non-crystalline Ga-Zn oxide of metal composition Ga:Zn = 1:2, Ga atom (bonded to 5 O at 1.88 to 2.02 Å), undefected host, quenched structure no. 6 / r2SCAN with semicore states (remark: such values missed their lab check; a learned potential made the glass) / ⁷¹Ga quadrupole coupling C_Q (eQV_zz/h) 24.1 MHz
zinc-blende gallium monoarsenide (No. 216), As_{Ga}-O_{As} pair, charge 0, spin 1/2, about C3v symmetry, nucleus: Ga with 4 As at 2.45 to 2.49 Å, 6.82 Å from the atom with the most spin, mean of 6 alike / DFT-HSE06 (remark: this charge is never the stable one; the cell is far too small for this state; the isotropic part lacks core polarization) / ⁶⁹Ga principal hyperfine coupling constant (smallest in magnitude) 116 MHz / gallium-69 hyperfine parameter along the principal axis of second-strongest coupling 117 MHz / ⁶⁹Ga principal hyperfine coupling constant (largest in magnitude) 122 MHz
near-interfacial V_O center in the SiO2 (amorphous)/β-Ga2O3(-201) stack, 1.7 Å into β-Ga2O3 from interface 2, site bonded to 3 Ga / DFT-r2SCAN (remark: one site in one model; shallow levels aren't counted; a nearby site is lower; a lower state of another sort isn't counted) / ground-state charge q at the p-type limit (EF = VBM) of β-Ga2O3 2 e / equilibrium charge state for EF at EC of β-Ga2O3 0.00 e
C on the N site at the (11-21) twin boundary in WC-type TaN, 1 solute atom per 0.66 nm² / RPBE (remark: not checked against measurements) / ΔE_seg for the lowest-energy segregation site, bulk TaN substitutional reference (negative = attractive) -0.07 eV
normal spinel magnesium aluminium oxide, Au_{i} / DFT-HSE06 (remark: a lower state may be missing; spin-orbit coupling matters here, and is left out; less sure for a partly filled d or f shell; a charge may not be stable; an unsure finite-size correction; the carriers may be the host's own; the host's gap may be too narrow; this method missed its lab check) / (5+/4+) CTL above the VBM 0.03 eV / (5+/4+) CTL below the CBM 7.15 eV
reaction SiHCl3* → SiHCl2* + Cl* on Si-terminated tetragonal MoSi2(112) precovered with 3.6 (Cp) per nm², cell cross-section 1.65 nm^2 / RPBE//rev-vdW-DF2 (remark: not checked against measurements; the layer rearranges into a higher form than its reference, and a lower one may exist; the search may have missed a lower arrangement of the layer) / reaction energy for separately adsorbed reactants and products 1.04 eV
AlH3(N(CH3)3) adsorbed on Al/Rh-terminated RhAl(110) precovered with 15.8 Al per nm², 1.01 nm² cell / r2SCAN+rVV10//rev-vdW-DF2 (remark: the same calculation in rev-vdW-DF2 missed its lab check on clean surfaces; the surface itself rearranges; an adsorbed state may be short-lived) / E_ads (negative if bound) -1.19 eV
crystalline AlP (F-43m) containing 6.25 Se_P impurities per hundred P sites (1.5×10²¹ cm⁻³), periodically repeated neutral dopants, lattice constants fixed at the undoped r2SCAN values, no SOC / LAK on r2SCAN geometries (remark: not checked against measurements) / Fermi level position above the CBM (pristine host, same electron density, compensating jellium) 0.479 eV
amorphous multicomponent oxide with In, Ga and Zn cations in a mole ratio of 2:3:1, Ga atom (with a share of the trapped electrons; neighbours O at 1.87, 1.87 and 1.88 Å; nearest metal In at 2.66 Å; 1.64 Å from the defect) at an O vacancy (charge 0; the missing O was bonded to 2 In and 2 Ga; nearest metals Ga at 1.6 Å, In at 1.8 Å, In at 2.5 Å, Ga at 2.8 Å and Zn at 2.9 Å) / HSE06 on r2SCAN geometries (remark: such values missed their lab check; a learned potential made the glass; the sign means little, as η is near 1) / ⁷¹Ga quadrupole coupling C_Q (eQV_zz/h) -16.7 MHz / quadrupole asymmetry parameter η 0.90
wurtzite gallium mononitride, Be_{Ga}-V_{N} pair, 0 charge state, C_3v configuration / PBEsol at r2SCAN's lattice / interatomic distance d_Be–N from the defect Be, averaged over 3 adjacent N atoms 1.713 Å
pristine p(2×2)-reconstructed Si0.5Ge0.5(100) slab with tilted dimers after H adsorption at 3.3 per nm², removal of one surface atom as GeH(g), 1.23 nm^2 surface supercell / r2SCAN+rVV10 (remark: not checked against measurements; an upper bound; one random arrangement of the alloy) / E_rem, lowest value among the sites found, any ligands sourced from the surface 5.92 eV
non-crystalline In-Zn oxide of metal composition In:Zn = 2:1, Zn atom (bonded to 4 O; 3.26 Å from the defect) at an O vacancy (charge +2; the missing O was bonded to 3 In; nearest metals In at 2.1 Å, In at 2.5 Å, In at 2.8 Å, Zn at 3.0 Å and Zn at 3.3 Å) / DFT-r2SCAN (remark: such values missed their lab check; a learned potential made the glass; includes a lasting rearrangement of the glass) / C_Q (e²qQ/h) of ⁶⁷Zn -10.4 MHz / quadrupole asymmetry parameter η 0.30
amorphous In-Ga-Zn oxide (In:Ga:Zn = 2:1:1), In atom (with a share of the trapped electrons; neighbours O at 2.13, 2.19, 2.20, 2.27 and 2.37 Å; nearest metal In at 2.87 Å; 1.84 Å from the defect) at an O vacancy with one H 2.6 Å away (charge -1; as H on metal; the missing O was bonded to 3 In; the metals nearest to the vacant site are In at 1.7 Å, In at 1.8 Å, In at 2.3 Å, In at 3.1 Å and Ga at 3.4 Å) / HSE06 on r2SCAN geometries (remark: such values missed their lab check, which had only other elements; a learned potential made the glass; it may ionize in a larger cell; metals trap two of the electrons, and in HSE06 such forms are almost never as stable as charge +1) / ¹¹⁵In quadrupolar coupling constant C_Q -245 MHz / quadrupole asymmetry parameter η 0.71
clean iridium (111) surface, ordered monolayer of the amine C4H11N (R-NH2 → RNH2*, R = butyl), 2-molecule cell, 4.49 molecules/nm² / optB88-vdW on rev-vdW-DF2 geometries (remark: not checked against measurements; a thicker slab probably binds a little more strongly) / average reaction energy per adsorbate (uncoated surface and gas as reference, negative = favourable) -1.44 eV
Pca2₁ HfO2 with Sc on 9.38% and V on 9.38% of the cation sites, unstressed, one Hf26Sc3V3O64 special quasi-random structure, single-domain, long axis labelled 1, positive 3 along the polarization relative to the fluorite parent phase / r2SCAN+rVV10 (remark: not checked against measurements; functionals disagree widely) / thin-film piezoelectric coefficient d33,f along c, substrate-clamped -5.58 pm/V
2H-MoTe2 (P63/mmc) doped on the Te site to Br/(Br + Te) = 6.25% (1.6×10²¹ cm⁻³), bulk layered crystal, periodic neutral dopants, undoped r2SCAN+rVV10 lattice, site symmetry m, no SOC / HSE06 on r2SCAN+rVV10 geometries (remark: not checked against measurements; another form is close in energy, and other methods may prefer it; one dopant per cell can't show mixed charge states) / number of free carriers per dopant atom in the host bands 0.00
hydroxylated α-cristobalite SiO2(101) (single silanols, 4.9 OH/nm²), reaction O-H* + SnCl4 → O-SnCl3* + HCl (first ligand exchange), slab area 1.63 nm² per cell / transition-state theory on HSE06-D3(BJ)//r2SCAN+rVV10 (remark: r2SCAN+rVV10 missed its lab check on barriers; the products lie above the transition state) / decadic logarithm of the rate of passage over the barrier (s⁻¹ per empty site) starting from gas at 1 Torr and 100 °C -2.3 / decadic logarithm of the rate of passage over the barrier (s⁻¹ per empty site) starting from gas at 1 Torr and 200 °C -1.7 / decadic logarithm of the rate of passage over the barrier (s⁻¹ per empty site) starting from gas at 1 Torr and 300 °C -1.3 / decadic logarithm of the rate of passage over the barrier (s⁻¹ per empty site) starting from gas at 1 Torr and 400 °C -1.1 / log10 of the rate constant (s⁻¹) for reaction from the adsorbed state at 100 °C 1.2 / log10 of the rate constant (s⁻¹) for reaction from the adsorbed state at 200 °C 3.5
F on O's site in amorphous InGaZnO4 of low density (4.75 g/cm³), at an O site originally bonded to Ga at 1.84 Å, Ga at 2.02 Å, In at 2.25 Å, Zn at 2.35 Å / DD-PBE0 (remark: a learned potential made the glass; not checked against measurements; one site in one model) / Fermi level, counted upwards from the conduction band minimum, at which the ion takes two electrons and parts into a neutral O vacancy and a distant ion (charge +1) -0.07 eV
tin-doped HfO2 in the polar Pca2_1 phase, Sn on 6.25% of cation sites, (111) film, 0% biaxial strain, Hf30Sn2O64 SQS cell, homogeneous polarization switching via the tetragonal phase / HSE06 on r2SCAN+rVV10 geometries / theoretical energy band gap (at the transition state) 5.9 eV
sapphire (aluminum(III) oxide), Zn_{Al}, μ_tot(q = 0) = 1 μB, μ_tot(q = -1) = 0 μB / HISS + one-dimensional multiphonon theory with HSE06 coupling (remark: the carrier changes its orbital on the way; from an extrapolated curve; near or past the s-wave limit, so it only shows fast capture; such values missed their lab check badly, and real capture can be far faster) / hole-capture cross section of the -1 charge state at 300 K, direct multiphonon process 4.1e-13 cm²
pristine Ru(0001), band of the symmetric N-C stretch of CH3 bonded to N (one mode per cell) at the reacting site before the step SiMe3* → SiMe2* + Me* (earlier: SiMe3(NMe2) dissociates at its bond to NMe2), supercell cross-section 1.0 nm² / rev-vdW-DF2 / d_avg of the bonds involved in the stretching mode 1.467 Å
freestanding nanosheet of polar Pmn2_1-phase HfO2 with (010) faces and 6 cation layers, indices for (a, b, c) = (3.4, 5.1, 3.8) Å, 1 H2O(ads) per 26 Å² on each side / HSE06 on r2SCAN+rVV10 geometries (remark: not checked against measurements) / excess energy over the bulk monoclinic (P21/c) polymorph and free H2O molecules at 0 K 243.0 meV per cation / ΔE_bulk of the parent phase relative to the m-phase (P21/c) 135.6 meV per cation
transition structure for gas-phase silyl-group transfer between NiCl2 and Si2Cl6 to form Ni(SiCl3)Cl and SiCl4, reaction path with spin multiplicity 3 / ωB97X-D3(BJ) / imag. freq. (abs. value) 66 cm⁻¹ / bond length d_Ni–Cl of the additional bond between the two reacting species 2.48 Å / bond length d_Ni–Si of the additional bond between the two reacting species 2.57 Å / Mayer bond order of the additional Ni–Si bond between the two reactants 0.29 / total Hirshfeld charge of the reactant 1 fragment -0.17 e / fragment spin population of reactant 1 1.68
4H-carborundum, Sc_{Si}-Sc_{Si} pair, Si(k) and Si(k) sites, total magnetization 1 μ_B (q = -1) and 0 μ_B (q = -2) / HISS (remark: the pair isn't bound at some charges; such values missed their lab check) / free-to-bound emission linewidth at 0 K (electron capture in charge state -1) 0.42 eV / luminescence band width at 0 K for capture of a hole by the defect with charge -2 0.40 eV
surface obtained by adding 18.9 F atoms per nm² to bare Al(100), recoil ejection of F from the surface, 9.075 eV primary knock-on atom F, 0.01 Å deeper than the outermost atom, 1 F–Al bond to the slab, directed along the normal toward vacuum, 1.27 nm² cell, 0 K, one simulation / r2SCAN molecular dynamics / highest force resisting the escape of F from the surface 3.99 eV/Å / vertical distance risen by F at the point of strongest force 0.71 Å / trajectory angle to the surface normal upon detachment of the fluorine 29 ° / lateral translational energy of F upon detachment from the surface 0.44 eV / slab kinetic energy at the moment of F escape 0.60 eV / greatest atomic displacement in the substrate at the instant the recoiling F escapes 0.63 Å
the gas-phase dissociative ionization e⁻ + Cr(CO)4(SMe2) → Cr(CO)3(SMe2) + CO⁺ + 2 e⁻ / r2SCAN-D4//ωB97X-D3(BJ) (remark: not checked against measurements) / thermochemical onset at 0 K 15.80 eV
gas-phase dissociative ionization e⁻ + LaCl2(OEt) → LaCl2⁺ + OEt + 2 e⁻ / PBE0-D3(BJ)//ωB97X-D3(BJ) (remark: not checked against measurements; a structure keeps a stray imaginary mode) / thermochemical onset at 0 K 10.70 eV
amorphous In-Ga-Zn oxide (In:Ga:Zn = 3:2:1), O atom (bonded to 2 In and 1 Ga; 3.98 Å from the defect) at an O vacancy (charge +2; the missing O was bonded to 1 In, 2 Ga and 1 Zn; nearest metals Zn at 2.4 Å, Ga at 2.5 Å, In at 2.8 Å, Ga at 2.9 Å and Ga at 3.5 Å) / DFT-r2SCAN (remark: such values missed their lab check; a learned potential made the glass) / oxygen-17 quadrupolar coupling C_Q 2.13 MHz / quadrupole asymmetry parameter η 0.51
ordered Hf0.5Zr0.5O2 (No. 7), C_{O}-W_{Hf} pair, polar orthorhombic phase, Hf and Zr in alternate (001) planes, charge -1, spin 1/2, on the O site with 1 Hf and 2 Zr at a mean 2.11 Å, about C1 symmetry, nucleus: C with 1 W at 1.79 Å and 2 Zr at 2.15 to 2.22 Å, part of the defect, 1.79 Å from the atom with the most spin / DFT-HSE06 / ¹³C hyperfine tensor eigenvalue with the smallest absolute value -4.16 MHz / intermediate-magnitude principal value of the ¹³C hyperfine tensor -14.8 MHz / ¹³C hyperfine tensor eigenvalue with the largest absolute value -22.1 MHz / core-polarization correction to the ¹³C Fermi-contact hyperfine coupling 10.2 MHz
electron-impact cracking of BH2(NiPr2) gas to BH(NiPr2)⁺ + H + 2e⁻ / PBE0-D3(BJ)//ωB97X-D3(BJ) (remark: not checked against measurements) / thermochemical onset at 0 K 10.19 eV
Ge(100)-(2×1):F with one F on each dimer atom, etch step (*Ge)2(*GeF)GeF + F(g) → (*Ge)(*GeF)GeF2 + *Ge• (F• breaking the Ge-Ge back bond), 1.28 nm^2 surface supercell / RPBE//r2SCAN+rVV10 (remark: not checked against measurements; a structure isn't fully relaxed; its electronic state is in doubt) / reaction energy from the separated reactants to the product -2.93 eV
MoC (P-6m2), dissolved Ge, rich limits set by the pure elements or spontaneous vacancies, ignoring other compounds / optB86b-vdW on r2SCAN geometries (remark: not checked against measurements) / equilibrium activation energy for diffusion by the interstitial mechanism, relative to its most stable site (Mo-rich limit) 5.24 eV / equilibrium activation energy for diffusion by the interstitial mechanism, relative to its most stable site (C-rich limit) 4.79 eV